{"compound": "MnNi4Si2Ge4", "space_group": "I-42m", "method": "HSE06", "net magnetic moment μ [Bohr magnetons per atom]": 0.42}
{"compound": "Sc6RuCo", "space_group": "I4/mmm", "method": "PBEsol", "net magnetic moment μ [Bohr magnetons per atom]": 0.13}
{"compound": "Pu2Rh2In intermetallic", "space_group": "P4/mbm", "system": "(100) face, 7.4 Å film", "method": "PBEsol", "net magnetic moment μ [Bohr magnetons per atom]": 2.04}
{"compound": "SmOF", "space_group": "Pnma", "method": "r²SCAN+SOC", "net magnetic moment μ [Bohr magnetons per atom]": 1.66}
{"compound": "UNCl", "space_group": "P4/nmm", "method": "PBEsol+SOC", "net magnetic moment μ [Bohr magnetons per atom]": 0.53}
{"compound": "manganese boride (Mn2B)", "space_group": "I4/mcm", "system": "(101) face, 7.9 Å film", "method": "PBEsol", "remark": "doubtful", "net magnetic moment μ [Bohr magnetons per atom]": 0.59}
{"compound": "Fe8Pt6CoPd intermetallic", "space_group": "P-1", "method": "r²SCAN+rVV10", "net magnetic moment μ [Bohr magnetons per atom]": 1.87}
{"compound": "rhombohedral EuOF", "system": "(0001) face, 6.4 Å film", "method": "HSE06", "net magnetic moment μ [Bohr magnetons per atom]": 2.00}
{"compound": "RuIrCo3 intermetallic", "space_group": "Imm2", "method": "HSE06", "net magnetic moment μ [Bohr magnetons per atom]": 1.73}
{"compound": "RhCo5Ni intermetallic", "space_group": "R3m", "method": "PBEsol", "net magnetic moment μ [Bohr magnetons per atom]": 1.36}
{"compound": "MnCo5", "space_group": "P4/mmm", "method": "PBEsol+SOC", "remark": "doubtful", "net magnetic moment μ [Bohr magnetons per atom]": 1.01}
{"compound": "FeSbTe", "space_group": "Pnma", "method": "HISS", "remark": "not the ground state; doubtful: it relaxed to a cell whose proportions differ from the given one's by over 8%", "net magnetic moment μ [Bohr magnetons per atom]": 1.00}
{"compound": "RuCo2Ni3Al6 intermetallic", "space_group": "Pmm2", "method": "r²SCAN", "net magnetic moment μ [Bohr magnetons per atom]": 0.11}
{"compound": "EuAgSeF", "space_group": "P4/nmm", "system": "(101) surface, 11.1 Å film", "method": "HSE06", "net magnetic moment μ [Bohr magnetons per atom]": 1.75}
{"compound": "iron gallium silicide (Fe3GaSi2)", "space_group": "P6/mmm", "method": "r²SCAN", "net magnetic moment μ [Bohr magnetons per atom]": 0.84}
{"compound": "scandium vanadium oxide (Sc2V3O8)", "space_group": "C2/m", "system": "(100) face, 14.9 Å film", "method": "HSE06", "net magnetic moment μ [Bohr magnetons per atom]": 0.38}